Calculated properties

| formula | space group | case | theory | E_f (BEEF-vdW) [eV per atom] | BEEF-vdW ensemble standard deviation of the formation energy [eV per atom] | ensemble uncertainty of the reaction energy for formation from the competing phases [meV atom⁻¹] | share of ensemble functionals that energetically favor it over the mixture of competing phases [%] |
|---|---|---|---|---|---|---|---|
| PdAg2S | Cmcm, No. 63 | compare: mixture | BEEF-vdW | -0.133 | 0.068 | 60 | 28 |